r2SCAN+rVV10 run on C15H16N2O5 (space group P2_1, No. 4) finished: ΔE_f = -0.25 eV atom⁻¹
r2SCAN run on Ti5Sn2 (space group C2/m) finished: ΔE_f = -0.33 eV atom⁻¹
r2SCAN run on Cu2MnTi3S8 (copper manganese titanium sulfide) (space group R-3m, No. 166) finished: ΔE_f = -1.23 eV atom⁻¹
r2SCAN run on Sc-Zr-Pd compound ScZr4Pd5 (space group P4/mmm, No. 123) finished: ΔE_f = -0.64 eV atom⁻¹
r2SCAN run on CaRu2PN (space group Cmcm, No. 63) finished: ΔE_f = -0.77 eV atom⁻¹
r2SCAN+rVV10 run on Os2NBr8 (space group P-1, No. 2) finished: ΔE_f = -0.20 eV atom⁻¹
r2SCAN run on RbSO3F (space group Pnma, No. 62) finished: ΔE_f = -1.98 eV atom⁻¹
r2SCAN+rVV10 run on CsNaZnS2 (cesium sodium zinc sulfide) (space group C2/c, No. 15) finished: ΔE_f = -1.24 eV atom⁻¹